Compound  Space group  System  Functional  Remark  Result
tetragonal GeSb2Se4  I-4m2  -  WC  doubtful: it includes the strain energy of another functional's geometry  formation energy from the elements -0.17 eV atom⁻¹
NbTi2W3N6  P3m1  at 2.5 GPa  DFT-PBEsol  -  electronic DOS in a window of about ±0.4 eV centered on the Fermi energy 0.396 states/eV per atom